Computed values

(10-10) PaB12 surface in P63/mmc
functional: r2SCAN meta-GGA
surface energy: 2.39 J/m2

SrAlGeO6B in R-3
functional: HSE06 hybrid DFT
lattice thermal conductivity in its best direction at 300 K by the Boltzmann equation in HSE06: 10.10 W/(m K)

Ge2SeS in P21/m
functional: TASK
calculated excess of the least direct gap over the band gap in TASK: 0.00 eV

SnSi in F-43m
functional: HSE06 with spin-orbit coupling
calculated band gap: 0.99 eV

Ge2Sb2TeSe4 in P-3m1
functional: HSE06+D3
calculated band gap: 0.42 eV

TaNbFeOsSb2 in Pmm2, (010) surface, no spin
functional: r2SCAN meta-GGA
remark: may be polar
surface energy: 2.14 J/m2

Mn3SnGe2 in P6/mmm, (20-21) surface
functional: r2SCAN meta-GGA
surface energy: 1.12 J/m2

AgTe in Pbca
functional: HSE06 hybrid DFT
calculated band gap: 0.98 eV
measured: AgTe (orthorhombic, Pnma): band gap 0.73 eV

TiSnCl6 in R-3
functional: DD-RSH-CAM with spin-orbit coupling
calculated excess of the least direct gap over the band gap by DD-RSH-CAM: 0.12 eV

Mo6ThSe2S6 in P-1, temperature: 300
functional: r2SCAN meta-GGA
lattice thermal conductivity along c at 300 K by the Boltzmann equation in r2SCAN: 3.56 W/(m K)

LiSbO2 in P21/c, gap: G0W0
functional: the Bethe-Salpeter equation (on r2SCAN's bands, from G0W0's gap)
calculated photon energy of the first bright exciton (counted from G0W0's gap): 4.19 eV

Fe2MoSi5 in P-4n2
functional: r2SCAN meta-GGA
shear modulus: 124 GPa
Young's modulus: 299 GPa